Computed values

a-SiO2/Si3Ge interface
functional: dielectric-dependent PBE0
remark: a learned potential made the glass; this method failed its lab check
calculated band gap of the dielectric: 9.830 eV